First-principles data

Within HSE06 on r2SCAN geometries, F-43m InP containing 7.3×10²⁰ cm⁻³ of C_P defects (3.7% of P sites) (periodically arranged neutral impurities, cell dimensions from r2SCAN+rVV10 for the undoped crystal, no spin-orbit interaction) (remark: this method missed its lab check) is found to have a ΔE_BM (pristine host, rigid-band model, equal hole density) of 0.382 eV, a rigid-band optical mass of the undoped host at the same hole density of 0.500 m_0 and an unscreened plasma energy of the undoped host in the rigid-band approximation at the same hole concentration of 1.42 eV. A Si dangling bond (backed by three Si, a model of the Pb1 centre) near the interface of Si(001)/SiO2 interface, model 2 (depth in Si = 1.1 Å, relative to interface 2) was studied in HSE06 hybrid DFT (remark: one site in one model), where its net spin magnetic moment in charge state -1 equals 0.00 Bohr magnetons, its Si–Si bond length, the shortest bond of the Si atom, in charge state -1 equals 2.348 Å and its atomic charge of Si in the intrinsic atomic orbital basis, charge state -1 equals -0.38 e. gaseous CH2FCHF⁻ (singlet, in loosely held pieces, anion of: 1,2-difluoroethyl radical) was studied in ωB97X-D3(BJ), where its minimum Hirshfeld charge on a single F atom equals -0.72 e and its most positive Hirshfeld charge on a single F atom equals -0.15 e. A vacant boron site in h-BN (space group P6_3/mmc) (at the measured lattice, charge -2, spin 1/2, about Cs symmetry, nucleus: N with 3 B at 1.43 to 1.47 Å, 2.47 Å from the atom with the most spin, mean of 2 alike) was studied in PBEsol on HSE06 geometries, where its a_iso(¹⁴N) equals 7.72 MHz, its axial part b of the ¹⁴N hyperfine interaction (A∥ = a_iso + 2b) equals 1.31 MHz, its C_Q(¹⁴N) equals -0.10 MHz and its Voronoi spin population of the atom equals 0.021 electrons. surface decomposition of SiHCl3* to SiCl3* + H* on the Si termination of tetragonal-phase WSi2(112) was studied in rev-vdW-DF2 (remark: this method missed its lab check), where its activation barrier relative to the adsorbed reactant equals 0.46 eV and its energy of the activated complex relative to the reactant in the gas phase equals 0.06 eV. Within detailed balance with unit sticking on optB88-vdW//rev-vdW-DF2, HI* on Si-terminated HfSi(210) (cell axes b < c < a) (remark: the same calculation in rev-vdW-DF2 missed its lab check on binding energies) is found to have a log10 k_des(200 °C) in s⁻¹ of 7.3, a log10 k_des(300 °C) in s⁻¹ of 8.6 and a log10 k_des(400 °C) in s⁻¹ of 9.5. Within r2SCAN meta-GGA, H at an interstitial site in amorphous In-Ga-Zn oxide (In:Ga:Zn = 1:1:4 at. ratio) (charge -1 (hydroxyl), O–Zn bond length 2.06 Å, O–In 2.27 and 2.34 Å, H to next O 2.62 Å) (remark: a learned potential made the glass; this method's wavenumbers just missed their lab check) is found to have a calculated harmonic O-H stretch frequency of 3690 cm^-1, an O–H bond length of 0.968 Å and a Q_B(H) of 0.55 e. BaNi2P4 (space group I4/mmm) (relaxed using the r2SCAN functional) was studied in LAK + Boltzmann transport with a constant relaxation time (remark: the same calculation in r2SCAN missed its lab check on Hall coefficients for a constant mean free path), where its ordinary Hall coefficient for B ∥ a and ω_cτ ≪ 1 at 295 K (R_H < 0 for electrons) equals 3.45 ×10⁻¹⁰ m³/C, its ordinary Hall resistivity per unit field ρ_H/B at 295 K for weak B along c (negative for electron-like conduction) equals 2.62 ×10⁻¹⁰ m³/C and its orientationally averaged weak-field ordinary Hall coefficient at 295 K equals 3.17 ×10⁻¹⁰ m³/C. A C atom (bonded to 3 H and N; one of 4 alike) of intact adsorbed Hf(NEtMe)4 on bare α-Al2O3(0001) (coverage 0.73 per nm²) was studied in PBEsol ΔSCF on r2SCAN+rVV10 geometries (remark: not checked against measurements), where its C 1s CLS (reference: C bound to 3 H and 1 N in gas-phase TEMAHf) equals -0.38 eV. Within r2SCAN+rVV10, aniline adsorbed on Si(111), with one H on each top Si atom (non-dissociative adsorption, θ = 0.87 nm⁻²) (remark: not checked against measurements) is found to have a ΔE_ads (negative means binding) of -0.40 eV. Within RPBE on rescaled rev-vdW-DF2 geometries, the PtSi(011) slab with one O atom substituted at the Pt site 1.0 Å below its Si-terminated surface (b < a < c setting, O relaxes off-site) (remark: the same calculation in rev-vdW-DF2 missed its lab check on pure metals) is found to have a ΔE for host + H2O(g) → host with O replacing one Pt + H2(g) + Pt(s) of 0.76 eV and a segregation energy relative to the equivalent site 4.0 Å below the surface (negative if this site is favored) of -0.87 eV. Within r2SCAN+rVV10//rev-vdW-DF2, the reaction Hf(NH3)* → Hf* + NH3* on Hf/N-terminated HfN(100) (remark: the same calculation in rev-vdW-DF2 missed its lab check; the program warned about an electronic state) is found to have an activation barrier relative to the adsorbed reactant of 0.65 eV.